scalar-relativistic LDA gives an isolated pair of neutral F and Mo atoms (lowest electronic state found, classical scattering by the repulsive part of the potential, by centre-of-mass energy) (remark: not checked against measurements) a momentum transfer cross-section σmt at a collision energy of 100 eV of 2.63 Å², a momentum transfer cross-section σmt at a collision energy of 300 eV of 1.62 Å², a momentum transfer cross-section σmt at a collision energy of 1000 eV of 0.846 Å² and a momentum transfer cross-section σmt at a collision energy of 3000 eV of 0.387 Å². scalar-relativistic Hartree-Fock gives the S–Te pair (neutral atoms, isolated) (lowest-lying state found, classical elastic scattering, repulsive part of the interaction, vs. relative kinetic energy) (remark: not checked against measurements; the basis may hold a barely bound electron too tightly) a momentum transfer cross-section σmt at a collision energy of 3000 eV of 0.647 Å². scalar-relativistic PBE0 predicts that the Ne–Fe pair (neutral atoms, isolated) (lowest-lying state found, classical elastic scattering, repulsive part of the interaction, vs. relative kinetic energy) (remark: not checked against measurements) has a momentum transfer cross-section σmt at a collision energy of 100 eV of 2.53 Å², a momentum transfer cross-section σmt at a collision energy of 300 eV of 1.38 Å², a momentum transfer cross-section σmt at a collision energy of 1000 eV of 0.660 Å² and a momentum transfer cross-section σmt at a collision energy of 3000 eV of 0.302 Å². scalar-relativistic MP2 gives the Rh–Cs pair (neutral atoms, isolated) (lowest-lying state found, classical elastic scattering, repulsive part of the interaction, vs. relative kinetic energy) (remark: not checked against measurements; far from CCSD(T), as second order isn't enough) a momentum transfer cross-section σmt at a collision energy of 100 eV of 5.25 Å².